Calculated properties

Calculations on an atom of chlorine bound to the aluminum-terminated (110) face of Al3Ta already covered with 9.3 carbon atoms per square nanometer (supercell area of 1.4 nm²) with rev-vdW-DF2 (remark: this method missed its lab check on clean surfaces; the surface itself rearranges; the layer rearranges into a lower form than its reference; the layer has a lower arrangement that the search missed; the search may have missed a lower arrangement of the layer; may include a further rebuilding of the surface) yield an adsorption energy ΔE_ads (exothermic negative) of -4.66 eV.
With r2SCAN+rVV10//rev-vdW-DF2, we obtain for CH3 adsorbed on the Br-precovered Si-terminated C54-TiSi2(111) surface (8.8 Br/nm²) (supercell area of 1.36 nm²) (remark: the same calculation in rev-vdW-DF2 missed its lab check on clean surfaces; the surface itself rearranges; the layer rearranges into a lower form than its reference; the search may have missed a lower arrangement of the layer; may include a further rebuilding of the surface; the layer is metastable) an adsorption energy ΔE_ads (exothermic negative) of -2.16 eV and a coverage-induced change in adsorption energy from the clean surface (positive if weaker) of -0.08 eV.
With optB88-vdW//rev-vdW-DF2, we obtain for SiCl4 on Si-terminated Mo3Si(110) with 17.7 Mo atoms per nm² preadsorbed (supercell area of 1.35 nm²) (remark: the same calculation in rev-vdW-DF2 missed its lab check on clean surfaces; an adsorbed state may be short-lived; it may split as it lands) an adsorption energy ΔE_ads (exothermic negative) of -0.85 eV.
With rev-vdW-DF2, we obtain for NiCp2 adsorbed on Ir(111), with a quarter layer of O in fcc hollows (2×2) (molecular adsorbate, areal density 0.98 nm⁻²) (remark: not checked against measurements; partly dissociated, with a bond stretched by over 18%) an adsorbate binding energy E_b (more negative = stronger binding) of -1.98 eV.
Calculations on SiHI3(ads) on the mixed Mo–Si termination of tetragonal MoSi2(110) with RPBE//rev-vdW-DF2 (remark: the same calculation in rev-vdW-DF2 missed its lab check; some starts fell apart, so it may be short-lived) yield an adsorption energy ΔE_ads (exothermic negative) of -1.42 eV and a formation energy E_f with respect to gaseous HI, SiH4 and H2 of -3.22 eV.
Calculations on Co(CH2CHCH2)(CO)3 on N(CH3)2-covered, Si-terminated CoSi2(111) (N(CH3)2 coverage 2.7 nm⁻²) (supercell area of 1.49 nm²) with rev-vdW-DF2 (remark: this method missed its lab check on clean surfaces) yield an adsorption energy ΔE_ads (exothermic negative) of -0.70 eV and a coverage-induced change in adsorption energy from the clean surface (positive if weaker) of -0.14 eV.
With ωB97M-V//r2SCAN+rVV10, we obtain for MoO2Cl2 on clean anatase TiO2(001) (molecular adsorbate, areal density 0.78 nm⁻²) (remark: not checked against measurements; partly dissociated, with a bond stretched by over 18%; the real surface's reconstruction is left out; the surface is metastable, as it has a lower form; a bond of the surface opens) an adsorbate binding energy E_b (more negative = stronger binding) of -3.40 eV.
With rev-vdW-DF2, we obtain for CO2 adsorbed on the CO-precovered (8.6 nm⁻²), Ni/Si-terminated NiSi(111) surface (supercell area of 1.16 nm²) (remark: this method missed its lab check on clean surfaces; the layer rearranges into a higher form than its reference, and a lower one may exist) an adsorption energy ΔE_ads (exothermic negative) of -0.37 eV and a coverage-induced change in adsorption energy from the clean surface (positive if weaker) of 0.51 eV.
With RPBE-D3//r2SCAN+rVV10, we obtain for C2H4 adsorbed on a free monolayer of WS2 (coverage 0.72 per nm², intact) (remark: not checked against measurements) an adsorbate binding energy E_b (more negative = stronger binding) of -0.23 eV.
With optB88-vdW//rev-vdW-DF2, we obtain for MoCl5 adsorbed on Mo(110) precovered with 14.3 Al per nm² (1.12 nm² cell) (remark: the same calculation in rev-vdW-DF2 missed its lab check on clean surfaces; it may split as it lands) an adsorption energy ΔE_ads (exothermic negative) of -4.25 eV.
With rev-vdW-DF2//r2SCAN+rVV10, we obtain for Si2Cl6 adsorbed on hydroxylated monoclinic HfO2(001), with 7.6 bridging OH per nm² (coverage 0.95 per nm², intact) (remark: not checked against measurements; partly dissociated, with a bond stretched by over 18%) an adsorbate binding energy E_b (more negative = stronger binding) of -1.80 eV.
Calculations on AlI3 adsorbed on Al-terminated Al3Ti(110) precovered with 3.6 N(CH3)2 per nm² (1.4 nm² cell) with rev-vdW-DF2 (remark: this method missed its lab check on clean surfaces; the layer rearranges into a higher form than its reference, and a lower one may exist) yield an adsorption energy ΔE_ads (exothermic negative) of -1.46 eV.